Compound & Symmetry & Case & Method & Remark & Mean electron mass [electron masses] & measured \\
\hline
triclinic As$_{3}$B$_{4}$GaPSb & P1, no. 1 & under an applied pressure of 6 GPa & r2SCAN & doubtful & 0.30 & - \\
monoclinic yttrium lutetium tantalum oxide (Y$_{3}$Lu$_{3}$Ta$_{2}$O$_{14}$) & C2, no. 5 & [010], [001] shear strain component = +1.2% & PBEsol & - & 1.18 & - \\
Sc2NaInSe4 & P2/m & - & HSE06 & doubtful & 0.73 & - \\
hcp Ar & - & - & rVV10 & - & 0.54 & Ar (solid, Fm-3m): electron mass = 0.5 m_e (from Wannier series of Xe impurity, impurity exciton spectra) \\
trigonal lithium actinium arsenide (Li$_{3}$AcAs$_{2}$) & P-3m1, no. 164 & - & r2SCAN & - & 0.33 & - \\
LaCuOS & P4/nmm & - & PBEsol+U & - & 0.59 & - \\
rhombohedral calcium lanthanum lead oxide (CaLa$_{2}$PbO$_{6}$) & R-3, no. 148 & - & PBEsol & - & 0.64 & - \\
orthorhombic strontium niobium nitride (Sr$_{3}$NbN$_{3}$) & Cmcm, no. 63 & - & PBEsol & - & 0.77 & - \\
As1 Ga1 S4 & No. 82 & - & HISS+SOC & - & 0.81 & - \\
triclinic C$_{12}$H$_{14}$N$_{4}$O$_{6}$Zn & P-1, no. 2 & - & HSE06+D3(BJ) & - & 1.79 & - \\
monoclinic C$_{2}$H$_{6}$Hg$_{2}$O$_{6}$S$_{2}$ & C2/c, no. 15 & under an applied pressure of 3 GPa & rVV10 & - & 0.63 & - \\
orthorhombic Pb$_{3}$SeSn$_{2}$Te$_{4}$ & Imm2, no. 44 & - & r2SCAN & - & 0.15 & - \\
triclinic cesium selenide (CsSe$_{3}$) & P-1, no. 2 & uniaxially strained by +2.4% along [001] & LDA & - & 0.95 & - \\
rhombohedral GaN$_{4}$SbSi & R3, no. 146 & - & TM & doubtful: the cell isn't fully relaxed & 0.32 & - \\
C6H4S4 & P-1 & at 1 GPa & r2SCAN+D3(BJ) & doubtful & 2.57 & - \\
Sr2AlNbO6 & Fm-3m & +3.6% uniaxial strain along [111] & GLLB-SC & - & 1.17 & - \\
rhombohedral Al$_{4}$AsIn$_{3}$P$_{6}$ & R3m, no. 160 & - & PBEsol & - & 0.37 & - \\
tetragonal CClN & I4mm, no. 107 & under an applied pressure of 1.5 GPa & vdW-DF3-opt1 & - & 1.12 & - \\
trigonal CrO$_{8}$RbS$_{2}$ & P-3, no. 147 & - & PBEsol & doubtful & 6.37 & - \\
monoclinic O$_{16}$SeSr$_{2}$TeV$_{4}$ & C2/m, no. 12 & uniaxially strained by +1.5% along [100] & r2SCAN & - & 1.12 & - \\
monoclinic strontium titanium oxide (SrTi$_{3}$O$_{7}$) & P2$_{1}$/m, no. 11 & uniaxially strained by -2% along [100] & r2SCAN & - & 1.80 & - \\
trigonal Ca$_{3}$SeTe$_{2}$ & P-3m1, no. 164 & using the Ca$_{3}$STe$_{2}$ cell parameters & PBEsol & - & 0.33 & - \\
monoclinic gold bismuth oxide (AuBi$_{3}$O$_{6}$) & P2/m, no. 10 & - & PBEsol+U & - & 1.57 & - \\
monoclinic C$_{2}$N$_{2}$O$_{6}$S$_{2}$ & C2/c, no. 15 & under an applied pressure of 6 GPa & r2SCAN+D3(BJ) & - & 2.74 & - \\
CsZnP & P-6m2 & -1.6% uniaxial strain along [1-100] & r2SCAN+D3(BJ) & doubtful & 0.36 & - \\
rhombohedral scandium indium aluminum nitride (Sc$_{2}$In$_{2}$AlN$_{5}$) & R3m, no. 160 & - & HSE06 & - & 0.44 & - \\
C16H30Si2 & P-1 & at 2 GPa & r2SCAN+D4 & doubtful & 3.65 & - \\
tetragonal Cl$_{5}$MoNa$_{2}$O & I4mm, no. 107 & - & PBEsol & doubtful & 1.53 & - \\
chalcopyrite AgGaSe2 & I-42d & +1.5% shear strain between [110] and [001] & r2SCAN & - & 0.10 & - \\
triclinic zinc tin mercury sulfide (Zn$_{3}$SnHg$_{2}$S$_{6}$) & P1, no. 1 & - & AM05 & - & 0.30 & - \\
monoclinic magnesium cadmium zinc telluride (Mg$_{2}$CdZnTe$_{4}$) & Cm, no. 8 & -1.5% strain along [001], no Poisson relaxation & r2SCAN & - & 0.18 & - \\
orthorhombic cadmium nickel oxide (CdNiO$_{2}$) & Pmmm, no. 47 & - & HSE06 & - & 0.23 & - \\